First-principles data

amorphous InGaZnO4, O atom (bonded to 1 In, 1 Ga and 2 Zn at 1.85 to 2.24 Å), defect-free, quenched sample 2; r2SCAN with semicore states (remark: such values missed their lab check; a learned potential made the glass; the sign means little, as η is near 1); NQCC C_Q for ¹⁷O: -2.72 MHz